DFT results

bismuth chloride (space group Pmmn)
functional: HSE06+D3
onset of the high-absorption region (α ≥ 10/μm): 4.709 eV
reflectivity R(λ = 589 nm): 12.41 %
n(589 nm): 2.088
optical constant k at λ = 589 nm: 0.000
n(193 nm): 2.429
optical constant k at λ = 193 nm: 1.882

Bi2SiN2O2 (space group P-3m1)
functional: SCAN
onset of the high-absorption region (α ≥ 10/μm): 2.466 eV
reflectivity R(λ = 589 nm): 24.95 %
n(589 nm): 2.967
optical constant k at λ = 589 nm: 0.275
n(193 nm): 1.864
optical constant k at λ = 193 nm: 1.914

Ga6InP4Sb3 (space group Cm), ε = +1.5% along [010], all other strain components zero
functional: hybrid DFT (HSE06)
onset of the high-absorption region (α ≥ 10/μm): 2.237 eV
reflectivity R(λ = 589 nm): 35.62 %
n(589 nm): 3.922
optical constant k at λ = 589 nm: 0.381
n(193 nm): 1.337
optical constant k at λ = 193 nm: 2.793

Pb2HfCaO6 (space group F-43m)
functional: DFT (r2SCAN)
onset of the high-absorption region (α ≥ 10/μm): 4.047 eV
reflectivity R(λ = 589 nm): 16.49 %
n(589 nm): 2.368
optical constant k at λ = 589 nm: 0.000
n(193 nm): 2.055
optical constant k at λ = 193 nm: 1.204

Nb2TiCaO8 (space group I-4m2), in the unit cell of CaZrNb2O8
functional: DFT (PBEsol)
onset of the high-absorption region (α ≥ 10/μm): 2.598 eV
reflectivity R(λ = 589 nm): 21.79 %
n(589 nm): 2.751
optical constant k at λ = 589 nm: 0.026
n(193 nm): 2.170
optical constant k at λ = 193 nm: 1.456

tungsten trioxide (space group P6_322), in the unit cell of TeO3
functional: DFT (r2SCAN)
onset of the high-absorption region (α ≥ 10/μm): 2.486 eV
reflectivity R(λ = 589 nm): 29.46 %
n(589 nm): 3.374
optical constant k at λ = 589 nm: 0.013
n(193 nm): 0.965
optical constant k at λ = 193 nm: 1.772
observed: unstrained WO3 (P21/c): refractive index = 2.5 (single crystal, 298 K, mean of principal indices, modified Chaulnes method)

cesium hexafluoroscandate (space group Fm-3m)
functional: hybrid DFT (HSE06)
onset of the high-absorption region (α ≥ 10/μm): 9.609 eV
reflectivity R(λ = 589 nm): 3.573 %
n(589 nm): 1.466
optical constant k at λ = 589 nm: 0.000
n(193 nm): 1.564
optical constant k at λ = 193 nm: 0.000

Li2ZnSiS2Te2 (space group C2)
functional: hybrid DFT (HSE06)
onset of the high-absorption region (α ≥ 10/μm): 3.499 eV
reflectivity R(λ = 589 nm): 18.93 %
n(589 nm): 2.540
optical constant k at λ = 589 nm: 0.000
n(193 nm): 2.414
optical constant k at λ = 193 nm: 1.458

AlInGe2O7 (space group C2/m)
functional: hybrid DFT (HSE06)
onset of the high-absorption region (α ≥ 10/μm): 5.588 eV
reflectivity R(λ = 589 nm): 8.827 %
n(589 nm): 1.845
optical constant k at λ = 589 nm: 0.000
n(193 nm): 2.159
optical constant k at λ = 193 nm: 0.306

AuAgS (space group Ima2)
functional: SCAN+rVV10
remark: doubtful: the cell isn't fully relaxed
onset of the high-absorption region (α ≥ 10/μm): 1.511 eV
reflectivity R(λ = 589 nm): 31.55 %
n(589 nm): 3.300
optical constant k at λ = 589 nm: 0.892
n(193 nm): 1.582
optical constant k at λ = 193 nm: 1.609

lead sulfide (space group Cmcm), external pressure of 2 GPa
functional: rev-vdW-DF2
onset of the high-absorption region (α ≥ 10/μm): 1.609 eV
reflectivity R(λ = 589 nm): 47.85 %
n(589 nm): 5.118
n(193 nm): 0.956
optical constant k at λ = 193 nm: 2.018
observed: PbS (galena, Fm-3m) at ambient pressure: refractive index = 4.3 (at 589 nm)

Li2BaSiS3Se (space group P1)
functional: DFT (PBEsol)
remark: doubtful: it relaxed to a cell whose proportions differ from the given one's by over 8%
onset of the high-absorption region (α ≥ 10/μm): 3.757 eV
reflectivity R(λ = 589 nm): 18.55 %
n(589 nm): 2.513
optical constant k at λ = 589 nm: 0.000
n(193 nm): 2.368
optical constant k at λ = 193 nm: 1.889

NbAu3Se3Te (space group R3m)
functional: DD-RSH-CAM
onset of the high-absorption region (α ≥ 10/μm): 2.669 eV
reflectivity R(λ = 589 nm): 27.81 %
n(589 nm): 3.231
optical constant k at λ = 589 nm: 0.000
n(193 nm): 1.771
optical constant k at λ = 193 nm: 1.491

In4AlP4Sb (space group Imm2), +3% biaxial strain in the (001) plane
functional: hybrid DFT (HSE06)
onset of the high-absorption region (α ≥ 10/μm): 2.296 eV
reflectivity R(λ = 589 nm): 32.20 %
n(589 nm): 3.588
n(193 nm): 1.385
optical constant k at λ = 193 nm: 2.531

BaTi2SnO6 (space group P4/mmm)
functional: DFT (PBEsol)
onset of the high-absorption region (α ≥ 10/μm): 2.544 eV
reflectivity R(λ = 589 nm): 28.00 %
n(589 nm): 3.244
optical constant k at λ = 589 nm: 0.098
n(193 nm): 1.766
optical constant k at λ = 193 nm: 1.556

TaLu2LaO7 (space group Cmcm)
functional: hybrid DFT (HSE06)
onset of the high-absorption region (α ≥ 10/μm): 5.914 eV
reflectivity R(λ = 589 nm): 11.80 %
n(589 nm): 2.046
optical constant k at λ = 589 nm: 0.000
n(193 nm): 2.787
optical constant k at λ = 193 nm: 0.550

O (space group R-3m), at 1.5 GPa
functional: revTPSS
onset of the high-absorption region (α ≥ 10/μm): 6.636 eV
reflectivity R(λ = 589 nm): 3.652 %
n(589 nm): 1.472
optical constant k at λ = 589 nm: 0.000
n(193 nm): 2.105
optical constant k at λ = 193 nm: 0.049
observed: O2 (solid) at ambient pressure: refractive index = 1.25 (4 K)

Sn2Sr3GeF18 (space group R32)
functional: DFT (PBEsol)
onset of the high-absorption region (α ≥ 10/μm): 6.535 eV
reflectivity R(λ = 589 nm): 3.552 %
n(589 nm): 1.464
optical constant k at λ = 589 nm: 0.000
n(193 nm): 1.731
optical constant k at λ = 193 nm: 0.113

InCd2NaS4 (space group Amm2)
functional: hybrid DFT (HSE06)
onset of the high-absorption region (α ≥ 10/μm): 3.323 eV
reflectivity R(λ = 589 nm): 17.62 %
n(589 nm): 2.435
optical constant k at λ = 589 nm: 0.153
n(193 nm): 2.354
optical constant k at λ = 193 nm: 1.358

ε-iron monosilicide, ε_biax = -3% in the (110) plane
functional: hybrid DFT (HSE06)
onset of the high-absorption region (α ≥ 10/μm): 2.255 eV
reflectivity R(λ = 589 nm): 39.47 %
n(589 nm): 4.348
optical constant k at λ = 589 nm: 0.358
n(193 nm): 2.962
optical constant k at λ = 193 nm: 1.997

RuCaO4 (space group I4_1/amd)
functional: r2SCANh
onset of the high-absorption region (α ≥ 10/μm): 2.357 eV
reflectivity R(λ = 589 nm): 17.70 %
n(589 nm): 2.453
optical constant k at λ = 589 nm: 0.004
n(193 nm): 2.223
optical constant k at λ = 193 nm: 1.296

Lu3O4At (space group P4/mmm)
functional: LC-ωPBE
onset of the high-absorption region (α ≥ 10/μm): 9.188 eV
reflectivity R(λ = 589 nm): 8.346 %
n(589 nm): 1.812
optical constant k at λ = 589 nm: 0.000
n(193 nm): 1.961
optical constant k at λ = 193 nm: 0.000

TlRbSn2O3 (space group R-3m), on the lattice of CsRbSn2O3
functional: DD-PBE0
onset of the high-absorption region (α ≥ 10/μm): 2.423 eV
reflectivity R(λ = 589 nm): 21.56 %
n(589 nm): 2.734
optical constant k at λ = 589 nm: 0.000
n(193 nm): 1.580
optical constant k at λ = 193 nm: 1.130

C4Te6 (space group P21/c)
functional: DD-RSH-CAM+SOC
onset of the high-absorption region (α ≥ 10/μm): 1.370 eV
reflectivity R(λ = 589 nm): 39.88 %
n(589 nm): 3.577
optical constant k at λ = 589 nm: 1.688
n(193 nm): 1.907
optical constant k at λ = 193 nm: 1.696